Simulation summary

Br4 Cl2 Cs2 S1 (I4/mmm, no. 139) was studied in HSE, where its density equals 3.659 g/cm³, its mean distance to the nearest neighbour equals 2.718 Å, its lattice constant a equals 7.552 Å, its lattice constant c equals 10.96 Å and its mean distance from the S site to its 6 nearest neighbours equals 2.425 Å.
Mn5 Os1 (Amm2, no. 38) was studied in r²SCAN, where its density equals 11.58 g/cm³, its mean distance to the nearest neighbour equals 2.439 Å, its lattice constant a equals 4.029 Å, its lattice constant b equals 2.553 Å, its lattice constant c equals 12.97 Å and its mean distance from the Os site to its 12 nearest neighbours equals 2.539 Å.
ordered Cr₃Sn₀.₅Si₀.₅ (P3, no. 143) was studied in r²SCAN (remark: doubtful), where its density equals 7.702 g/cm³ and its mean distance to the nearest neighbour equals 2.323 Å.
Within r²SCAN, Cu1 Pt1 (P2₁3, no. 198) is found to have a density of 15.58 g/cm³, a mean distance to the nearest neighbour of 2.536 Å, a lattice constant a of 4.796 Å and a mean distance from the Cu site to its 7 nearest neighbours of 2.568 Å. Experiment gives Cu1 Pt1 (hongshiite, R-3m) a density of 15.63 g/cm³.
Within HSE06+D3, C1 Cl6 Ga4 O1 (R3m, no. 160) is found to have a density of 2.704 g/cm³, a mean distance to the nearest neighbour of 1.988 Å, a lattice constant a of 12.42 Å, a lattice constant c of 7.165 Å and a mean distance from the Ga site to its first shell of neighbours of 2.248 Å.
Ag1 B2 Br8 Ni1 (P3̄m1, no. 164) was studied in r²SCAN, where its density equals 4.305 g/cm³, its mean distance to the nearest neighbour equals 2.152 Å, its lattice constant a equals 6.902 Å, its lattice constant c equals 7.737 Å and its mean distance from the Br site to its first shell of neighbours equals 2.039 Å.
Al2 Ge1 Mg1 O6 (P3̄m1, no. 164) was studied in r2SCAN+D3(BJ), where its density equals 3.957 g/cm³, its mean distance to the nearest neighbour equals 1.822 Å, its lattice constant a equals 2.955 Å, its lattice constant c equals 13.70 Å and its mean distance from the Ge site to its 6 nearest neighbours equals 1.940 Å.
Ag1 Cu1 Zn4 (C2/m, no. 12) was studied in r²SCAN, where its density equals 8.574 g/cm³, its mean distance to the nearest neighbour equals 2.603 Å, its lattice constant a equals 9.031 Å, its lattice constant b equals 3.355 Å, its lattice constant c equals 5.840 Å and its β of the conventional cell equals 108.6 °.
Within GGA-PBEsol, Mg2 Mn1 N4 P1 (Fmm2, no. 42) is found to have a density of 3.595 g/cm³, a mean distance to the nearest neighbour of 1.800 Å, a lattice constant a of 6.323 Å, a lattice constant b of 6.324 Å, a lattice constant c of 8.807 Å and a mean distance from the Mg site to its 4 nearest neighbours of 2.056 Å.
Within GGA-PBEsol, Ce2NOCl (P21/m) is found to have a density of 6.158 g/cm³ and a mean distance to the nearest neighbour of 2.429 Å.
Within r²SCAN, S1 Te5 Zn6 (I222, no. 23) is found to have a density of 5.996 g/cm³, a mean distance to the nearest neighbour of 2.572 Å, a lattice constant a of 4.263 Å, a lattice constant b of 7.243 Å, a lattice constant c of 19.06 Å and a mean distance from the S site to its 4 nearest neighbours of 2.439 Å.
Pd7Cd (Fm-3m) (+1.2% biaxial strain in the (110) plane) was studied in r²SCAN, where its density equals 11.45 g/cm³, its mean distance to the nearest neighbour equals 2.758 Å, its shortest distance from Cd to its first shell of neighbours equals 2.758 Å, its longest distance from Cd to its first shell of neighbours equals 2.823 Å and its strain normal to the (110) plane equals -1.156 %.
Within r2SCAN+D3(BJ), C₆H₆N₂O₂Se (P1̄, no. 2) is found to have a density of 2.005 g/cm³, a mean distance to the nearest neighbour of 1.172 Å, a lattice constant a of 4.883 Å, a lattice constant b of 5.790 Å, a lattice constant c of 12.86 Å and a mean distance from the Se site to its 2 nearest neighbours of 1.858 Å.
Ni6Al5Ga (Cmmm) was studied in r²SCAN, where its density equals 6.553 g/cm³, its mean distance to the nearest neighbour equals 2.476 Å, its lattice constant a equals 4.064 Å, its lattice constant b equals 12.19 Å, its lattice constant c equals 5.696 Å and its mean distance from the Ga site to its 8 nearest neighbours equals 2.483 Å.
Within GGA-PBEsol, Au1 Eu6 Pt2 (P3̄1m, no. 162) is found to have a density of 8.371 g/cm³, a mean distance to the nearest neighbour of 2.876 Å, a lattice constant a of 7.152 Å, a lattice constant c of 6.712 Å and a mean distance from the Eu site to its 3 nearest neighbours of 2.905 Å.
Al1 Ga1 N1 Sb1 (Pm, no. 6) was studied in r²SCAN, where its density equals 5.279 g/cm³ and its mean distance to the nearest neighbour equals 2.122 Å.